{"formula": "Ag2AlSn", "sg": "No. 123", "xc": "r2SCAN+SOC", "density of states within about 0.2 eV of the Fermi level [states/eV per atom]": 0.294}
{"formula": "Cs2OsZnC6N6", "sg": "Fm-3m", "xc": "DFT-HSE06", "formation energy [eV/atom]": -0.2}